When a Zn substitutional on Tl in TlTe in C2/c (1-in-16 replacement) is calculated with DFT (r2SCAN) (remark: doubtful), the electronic DOS in a window of about ±0.4 eV centered on the Fermi energy is 0.179 states/eV per atom.
When neutral antisite La on the Pt sublattice (site 1 of 3) in ordered LaPt₂Sn₀.₅Si₁.₅ in P-4m2 (calculated in a cell of 30 atoms) is calculated with DFT (r2SCAN), the electronic DOS in a window of about ±0.4 eV centered on the Fermi energy is 0.433 states/eV per atom.
We ran r2SCAN+SOC on P substituting for C in gamma-MoC in P-6m2 (1 in 18) and found that its electronic DOS in a window of about ±0.4 eV centered on the Fermi energy is 0.212 states/eV per atom.
When Mn substituting for Fe in V2MoFe in Fm-3m (1 in 8) is calculated with DFT (r2SCAN), the electronic DOS in a window of about ±0.4 eV centered on the Fermi energy is 0.525 states/eV per atom.
We ran DFT (r2SCAN) on NbV₂ in P6₃/mmc and found that its electronic DOS in a window of about ±0.4 eV centered on the Fermi energy is 1.012 states/eV per atom.
When a neutral vacancy on the Zr sublattice (site 3 of 3) in Zr₂S₃ in C2/m (calculated in a cell of 30 atoms) is calculated with DFT (PBEsol), the electronic DOS in a window of about ±0.4 eV centered on the Fermi energy is 0.341 states/eV per atom.
When CrRu₂ in Pnma is calculated with TM, the electronic DOS in a window of about ±0.4 eV centered on the Fermi energy is 0.870 states/eV per atom.
We ran DFT (PBEsol) on Si substituting for Ge in FeGaGe in Fddd (1 in 12) and found that its electronic DOS in a window of about ±0.4 eV centered on the Fermi energy is 0.502 states/eV per atom, its DOS spin polarization near E_F is -22.29 %, its total spin moment m_s of the cell is 12.01 Bohr magnetons and its largest on-site spin moment is 1.154 Bohr magnetons.
When a neutral Rh vacancy in RhPtAl2 in Cmmm (32-atom cell) is calculated with SCAN+rVV10, the electronic DOS in a window of about ±0.4 eV centered on the Fermi energy is 0.304 states/eV per atom.
When Ni₃Sn₇ in Im-3m is calculated with rev-vdW-DF2 (remark: doubtful), the electronic DOS in a window of about ±0.4 eV centered on the Fermi energy is 0.504 states/eV per atom.
We ran hybrid DFT (HSE06) on Ba₆NiAu in P-31c and found that its electronic DOS in a window of about ±0.4 eV centered on the Fermi energy is 0.755 states/eV per atom.
When CaCu₂As₂ in Cmme is calculated with DFT (r2SCAN), the electronic DOS in a window of about ±0.4 eV centered on the Fermi energy is 0.281 states/eV per atom.